Computed values

We ran RPBE on an isolated Mg adatom on Fe(100) and found that its exchange-reaction energy with a surface atom is 0.002 eV.
When an isolated Ni adatom on Cu(110) is calculated with r2SCAN+rVV10, the exchange-reaction energy with a surface atom is -0.214 eV.
We ran r2SCAN+rVV10 on a single Co adatom on Mo(110) with Pb in a quarter of its top layer (remark: the adatom is metastable, as it's lower once it enters or rearranges the surface; the added element's arrangement is assumed) and found that its exchange-reaction energy with a surface atom is -1.295 eV.
We ran GGA-PBEsol on an isolated Zr adatom on Rh(110) (remark: the adatom is metastable, as it's lower once it enters or rearranges the surface) and found that its exchange-reaction energy with a surface atom is -0.320 eV.
We ran r2SCAN+rVV10 on an isolated Al adatom on Ta(100) and found that its exchange-reaction energy with a surface atom is 1.223 eV.
When W adatom (single) on W(110), top layer W_3Au in composition is calculated with r2SCAN+rVV10 (remark: the added element's arrangement is assumed), the exchange-reaction energy with a surface atom is -2.146 eV.